formula, space group, system, method, average nearest-neighbor outward relaxation at the defect site [Å], maximum host-atom displacement [Å]
NaCaLuH6, P-6, "neutral Ca-on-Lu antisite, 54-atom cell", r²SCAN, 0.156, 0.221